Simulation summary

Task: estimate the DFT (PBEsol) result for neutral antisite Ta on the Ti sublattice (next to 8 Al and 4 Ti) in Ti₄TaAl₅ in P2/m (supercell size: 30 atoms, reference: pure elements).
Answer: ΔEf 0.3 eV

Q: What does r2SCAN meta-GGA give for a neutral Sb-on-Ti antisite in Sc2Ti2BiSb in I4mm (30-atom cell, from the pure elements)?
A: The ΔEf is 0.7 eV.

Q: What does r2SCAN+rVV10 give for a neutral Ru vacancy (site 1 of 2) in Sr2Ru3O8 in C2/m (26-atom cell, from the pure elements) (remark: doubtful: it includes the strain energy of another functional's geometry)?
A: The ΔEf is 3.4 eV.

Q: What does MS-B86bl give for a neutral vacant Co site in Nb₃Co in Pm3̄n (supercell size: 32 atoms, chemical potential limit: Nb-rich) (remark: doubtful: it includes the strain energy of another functional's geometry)?
A: The ΔEf is 3.4 eV.

Task: estimate the HSE06 hybrid DFT result for neutral antisite Cs on the Rb sublattice in CsRbHgSn in Amm2 (supercell size: 32 atoms, reference: pure elements) (remark: doubtful: it includes the strain energy of another functional's geometry).
Answer: ΔEf -0.1 eV

Q: What does PET-OMat-S (machine-learned potential) give for a neutral vacant Pb site (site 1 of 3) in Pb₅SnSe₆ in P3̄m1 (supercell size: 36 atoms, reference: pure elements)?
A: The ΔEf is 1.3 eV.

Q: What does HSE06 hybrid DFT give for the neutral Sn self-interstitial in CdSnSe₂ in P1̄ (supercell size: 24 atoms, reference: pure elements) (remark: doubtful: it includes the strain energy of another functional's geometry)?
A: The ΔEf is 2.3 eV.

Q: What does HSE06 hybrid DFT give for a neutral Li vacancy in a sheet of Li2TeI6 (63-atom cell, from the pure elements) (remark: doubtful: it includes the strain energy of another functional's geometry)?
A: The ΔEf is 3.9 eV.

Task: estimate the mBEEF result for a neutral vacant Ga site (12-fold site) in Rh₂Ga₅ in P1̄ (supercell size: 28 atoms, chemical potential limit: Rh-rich) (remark: doubtful: it includes the strain energy of another functional's geometry).
Answer: ΔEf 0.5 eV

Task: estimate the MACE-MPA-0 (machine-learned potential) result for neutral antisite Pd on the Fe sublattice (next to 6 Ni, 2 Pd and 4 Pt) in Fe₃Pt₄PdNi₄ in Pm (supercell size: 24 atoms, reference: pure elements).
Answer: ΔEf 0.5 eV

Q: What does MS-PBEl give for a neutral As vacancy (next to 3 Os and 6 Zr) in ZrOsAs in P31m (27-atom cell, from the pure elements) (remark: doubtful: it includes the strain energy of another functional's geometry)?
A: The ΔEf is 3.5 eV.

Task: estimate the DFT-LDA result for a neutral Zr vacancy (5-fold site) in Zr5Sb3 in P63/mcm (32-atom cell, Zr-rich) (remark: doubtful: it includes the strain energy of another functional's geometry).
Answer: ΔEf 1.4 eV